Computed values

NH3* → NH2* + H* on Cp-precovered Mo(321) (2.4 Cp/nm²), lateral cell area: 1.67 nm² by r²SCAN+rVV10//rev-vdW-DF2 (remark: the same calculation in rev-vdW-DF2 missed its lab check on clean surfaces' barriers; the layer has a lower arrangement that the search missed) => activation energy from the adsorbed reactant 0.69 eV
the reaction CH2OH* → CHOH* + H* on Ir(100) by RPBE//rev-vdW-DF2 (remark: the saddle is mainly another motion than the bond's breaking) => activation energy from the adsorbed reactant 0.24 eV